First-principles data

Q: What does AMSET (on HSE06's bands) give for Bi3InSe6 (No. 11)?
A: The mobility of electrons in the photodiode is 44.8 cm²/(V s) and the mobility of holes in the photodiode is 21.6 cm²/(V s).